Calculated properties

According to HSEsol, BaAuZn2Si (space group I4mm) has an average DOS within approximately ±0.2 eV of the Fermi level of 0.311 states/eV per atom.
According to r²SCAN+SOC, TaNbRu (space group I4mm, tetragonal) has an average DOS within approximately ±0.2 eV of the Fermi level of 0.879 states/eV per atom and a Fermi velocity averaged over the Fermi surface of 3.789 10⁵ m/s.
According to OFR2, Ge$_{9}$C (space group R3m, rhombohedral) has an average DOS within approximately ±0.2 eV of the Fermi level of 0.071 states/eV per atom.
According to DFT-PBEsol, LaSc2In (space group P4/mmm) (on the lattice of LaY2In) has an average DOS within approximately ±0.2 eV of the Fermi level of 1.144 states/eV per atom and a Fermi velocity averaged over the Fermi surface of 2.556 10⁵ m/s.